We ran r2SCAN on CdAt2 (C2/m) and found that its hole conductivity effective mass (directional harmonic mean) is 0.648 mₑ.
When a sheet of GeI2 (R-3m) (2 layers) is calculated with r2SCAN+rVV10, the hole conductivity effective mass (directional harmonic mean) is 1.018 mₑ.